DFT results

monoclinic Mg2CdZnS3Te (Pm); DFT-HSE06 (remark: doubtful: it includes the strain energy of another functional's geometry); mixing energy relative to Cd3ZnS3Te and Mg3ZnS3Te in the Pm structure: 10.94 meV atom⁻¹